DFT results

Calculations on the recoil ejection of H from the surface of Si(111)–H (one H per top Si atom) modified by 3.5 nm⁻² of added H (outermost H atom with 1 H-Si bond to the surface, 4.112 eV recoil along the outward surface normal, 1.15 nm² cell, 0 K, single trajectory) with r²SCAN molecular dynamics yield a gain in potential energy (at 1.98 fs) of 0.81 eV, a gain in potential energy (at 4.35 fs) of 2.10 eV, a gain in potential energy (at 7.54 fs) of 2.99 eV, a gain in potential energy (at 11.76 fs) of 3.39 eV and a gain in potential energy (at 18.93 fs) of 3.65 eV.